[r²SCAN] SrPbBrCl₃ (space group Pmm2, #25): average distance from Br to its 4 nearest neighbors = 3.107 angstrom